DFT results

crystal	symmetry	theory	ΔE_f [eV per atom]
Rb5TlC2O6F2	Pm	SevenNet-l3i5 (machine-learned potential)	-1.87